| Compound | Space group | Theory | Bulk modulus [GPa] |
|---|---|---|---|
| CoAg3Cu2 | P3m1, trigonal | PET-OMat-S (machine-learned potential) | 113 |
| Ta4CoIr5Al6 | I-42m, tetragonal | PET-OMat-S (machine-learned potential) | 191 |
| Ga5PAs2Sb2 | I-4m2 | PBEsol | 63 |
| CaMgCu4Si2Se6Te2 | Cm, monoclinic | PET-OMat-S (machine-learned potential) | 46 |
| Ba2Cu2HfS5 | C2/m | PBEsol | 63 |
| Ca2SnTe3 | P-3m1, trigonal | PBEsol | 42 |
| TaNi2Al3 | P4/mmm, tetragonal | PBEsol | 171 |
| TiPd7 | I4/mmm, tetragonal | PET-OMAD-S (machine-learned potential) | 193 |
| RuCo2Ni3Cu2 | C2/m, monoclinic | SevenNet-l3i5 (machine-learned potential) | 222 |
| Ga8TeSe3S4 | Cm, monoclinic | rVV10 | 31 |
| RuCuZn2 | Fm-3m | PET-OMat-S (machine-learned potential) | 150 |
| Ti5V7 | P-3m1, trigonal | PET-OMat-S (machine-learned potential) | 123 |
| Ti3Ge | Cmcm | PET-MAD-S 1.6 (machine-learned potential) | 123 |
| SnGe4Si | I-4m2, tetragonal | PBEsol | 65 |
| CsRb3Pd2H8 | P-4, tetragonal | r²SCAN | 14 |
| Cd2ZnSeSTe | Cm, monoclinic | MACE-MPA-0 (machine-learned potential) | 41 |
| TiMoAl2 | Imm2, orthorhombic | PET-OMat-S (machine-learned potential) | 139 |
| Ca2Mg3Ga | R-3m, rhombohedral | PET-OMat-S (machine-learned potential) | 31 |
| RbKAuBr4 | Pmmm, orthorhombic | r²SCAN | 12 |
| Hf4Cu11Ni | Cm, monoclinic | PET-OMat-S (machine-learned potential) | 138 |
| Ni4In6BiSb | Amm2, orthorhombic | SevenNet-0 (machine-learned potential) | 78 |
| Ca3Mg4Sc | P4/mmm, tetragonal | PET-OMAD-S (machine-learned potential) | 30 |
| MoW3 | Fm-3m, cubic | r²SCAN | 309 |
| CuIn2Sn2 | C2/c, monoclinic | PET-OMAD-S (machine-learned potential) | 52 |
| FePt2Au | R-3m | PBEsol | 223 |
| Rb2NaLiTe2 | P-4m2, tetragonal | PBEsol | 19 |
| La6CO5 | C2/m, monoclinic | PBEsol | 131 |
| Pd8Cu | I4/mmm, tetragonal | PBEsol | 201 |
| potassium hexafluoroplatinate(V) | R-3, rhombohedral | SevenNet-0 (machine-learned potential) | 17 |
| FeNiZn2 | P4/mmm, tetragonal | PBEsol | 163 |
| Ni4CuAg2 | Cmcm, orthorhombic | EAM (force field) | 114 |
| Pd2PtNi5 | Cmmm, orthorhombic | MACE-MPA-0 (machine-learned potential) | 195 |